Simulation summary

| Crystal | Symmetry | Case | Method | Calculated energy band gap [eV] |
|---|---|---|---|---|
| marcasite FeS₂ | Pnnm | (001) in-plane biaxial strain of +0.75% | HSEsol | 2.2 |